{"formula": "Cu2SiSeTe2", "sg": "Cmc21, orthorhombic", "case": "(010) slab, 10.5 Å thin film", "xc": "BEEF-vdW", "valence band maximum below the vacuum level [eV]": 4.96}
{"formula": "ScPtGe", "sg": "Pnma, orthorhombic", "case": "(001) slab, 14.8 Å thin film", "xc": "PBEsol", "vacuum work function [eV]": 3.55}
{"formula": "Hf2TiSe4Te2", "sg": "Cm", "case": "sheet, 2 layers", "xc": "MS-B86bl", "vacuum work function [eV]": 4.89}
{"formula": "Y3Ag2Si4", "sg": "C2/m, monoclinic", "case": "(010) slab, 8.4 Å thin film", "xc": "PBEsol", "vacuum work function [eV]": 3.78}
{"formula": "TiCoNi2Al2", "sg": "Cmmm", "case": "(010) surface, 18.6 Å film", "xc": "r²SCAN", "mean density of states in a window of roughly ±0.2 eV centred on E_F [states/eV per atom]": 0.480}
{"formula": "Fe4Pt5Ni4", "sg": "I4/m, tetragonal", "xc": "PBEsol", "lowest zone-center optical phonon frequency (negative if imaginary) [cm^-1]": 74.48}
{"formula": "ordered Pb4CdTe0.5S1.5Se3", "sg": "Pm, monoclinic", "xc": "r²SCAN", "remark": "doubtful: it includes the strain energy of another functional's geometry", "alloy formation enthalpy from the R3m parent compounds Pb4CdS2Se3 and Pb4CdTe2Se3 [meV/atom]": 10.00}
{"formula": "TaW4Mo5", "sg": "P4/mmm, tetragonal", "case": "(110) slab, 8.9 Å thin film", "xc": "r²SCAN", "vacuum work function [eV]": 4.72}